{"compound": "K2TlNpSe4 (potassium thallium neptunium selenide)", "space_group": "P2/m", "method": "r²SCAN+rVV10", "largest local spin moment inside an integration sphere [Bohr magnetons]": 3.43}
{"compound": "HfZrTiNi2Pd2As4", "space_group": "Pm", "method": "r²SCAN", "PDOS(EF) of hafnium 5d orbitals per eV per atom of Hf": 0.18, "PDOS(EF) of zirconium 4d orbitals per eV per atom of Zr": 0.22, "PDOS(EF) of titanium 3d orbitals per eV per atom of Ti": 0.37, "PDOS(EF) of nickel 3d orbitals per eV per atom of Ni": 0.16, "PDOS(EF) of palladium 4d orbitals per eV per atom of Pd": 0.074, "PDOS(EF) of arsenic 4s orbitals per eV per atom of As": 0.005}
{"compound": "MgZr2Ru5Si2 (magnesium zirconium ruthenium silicide)", "space_group": "P4/mbm", "method": "r²SCAN", "ħω_p (intraband, unscreened) [eV]": 2.85, "smallest eigenvalue of the unscreened plasma frequency tensor [eV]": 2.15, "ħω of the lowest plasmon [eV]": 20.60, "solar absorptance of an opaque sample [%]": 48, "daylight transmittance of a 10 nm film [%]": 19, "width of the energy range where the principal components of Re ε differ in sign [eV]": 0.00}
{"compound": "intermetallic Cr2FeIr6", "space_group": "Fmmm", "method": "r²SCAN", "ΔHf [eV per atom]": -0.16}
{"compound": "SrLa2ThN4 (strontium lanthanum thorium nitride)", "space_group": "Fmm2", "method": "r²SCAN", "b-axis hole effective mass [m0]": 0.58, "hole effective mass along the a axis [m0]": 0.97, "effective mass of holes in the c direction [m0]": 1.0}
{"compound": "intermetallic HfRh2Pd", "space_group": "P4/mmm", "method": "r²SCAN", "density of states at the Fermi level with spin-orbit coupling [per eV per atom]": 0.83}
{"compound": "intermetallic BaSrPd2Ga2", "space_group": "P-3m1", "method": "r²SCAN", "ε1 at 633 nm": -9.6, "optical dielectric constant (imaginary part, 633 nm)": 8.2}
{"compound": "intermetallic Au6ZnAl", "space_group": "P-6m2", "method": "r²SCAN", "remark": "elastically unstable", "11 component of the elastic stiffness tensor in Voigt notation [GPa]": 185, "12 component of the elastic stiffness tensor in Voigt notation [GPa]": 140, "13 component of the elastic stiffness tensor in Voigt notation [GPa]": 130, "33 component of the elastic stiffness tensor in Voigt notation [GPa]": 183, "44 component of the elastic stiffness tensor in Voigt notation [GPa]": -3.6}
{"compound": "TiSn4O10 (titanium tin oxide)", "space_group": "P-1", "method": "r²SCAN", "bulk modulus B [GPa]": 212}
{"compound": "intermetallic Nb5Ir7", "space_group": "Pmm2", "method": "r²SCAN", "PDOS(EF) of niobium 4d orbitals per eV per atom of Nb": 1.08, "PDOS(EF) of iridium 5d orbitals per eV per atom of Ir": 0.59}
{"compound": "Hf2Pd2In", "space_group": "P4/mbm", "method": "r²SCAN", "11 component of the elastic stiffness tensor in Voigt notation [GPa]": 211, "12 component of the elastic stiffness tensor in Voigt notation [GPa]": 122, "13 component of the elastic stiffness tensor in Voigt notation [GPa]": 112, "33 component of the elastic stiffness tensor in Voigt notation [GPa]": 210, "44 component of the elastic stiffness tensor in Voigt notation [GPa]": 68.6, "66 component of the elastic stiffness tensor in Voigt notation [GPa]": 63.4}
{"compound": "MnFe2Se4", "space_group": "C2/m", "method": "HSE", "calculated band gap [eV]": 0.65}
{"compound": "Sr2IrPdN (strontium iridium palladium nitride)", "space_group": "P4/mmm", "method": "r²SCAN", "ε1 at 633 nm": -0.33, "optical dielectric constant (imaginary part, 633 nm)": 10}
{"compound": "Rb2EuCuCl6 (rubidium europium copper chloride)", "space_group": "I4/mmm", "method": "r²SCAN+rVV10", "V/N [Å^3/atom]": 27.6}
{"compound": "V2W3Cr2", "space_group": "R-3m", "method": "r²SCAN", "11 component of the elastic stiffness tensor in Voigt notation [GPa]": 365, "12 component of the elastic stiffness tensor in Voigt notation [GPa]": 142, "13 component of the elastic stiffness tensor in Voigt notation [GPa]": 145, "33 component of the elastic stiffness tensor in Voigt notation [GPa]": 280, "44 component of the elastic stiffness tensor in Voigt notation [GPa]": 132, "14 component of the elastic stiffness tensor in Voigt notation [GPa]": -24.0}
{"compound": "SrBa2TeO6", "space_group": "C2/m", "method": "r²SCAN", "electron DOS effective mass [m0]": 0.48, "conduction band effective density of states Nc at 300 K [cm⁻³]": 8.4e+18, "energy difference between the first and second conduction bands [eV]": 1.06, "hole effective mass mh* [m0]": 4.2, "density of states effective mass of holes [m0]": 9.2, "effective valence band density of states (300 K) [cm⁻³]": 7e+20}